Calculated properties

crystal	theory	binding energy of the pre-reaction complex [kJ/mol]	ΔE‡ for insertion [kJ/mol]	reaction energy ΔE [kJ/mol]
oxidative addition of the H3Si–F bond to SiH(OH)	OrbMol (a learned potential, on PBE0 structures)	15.35	27.85	-182.13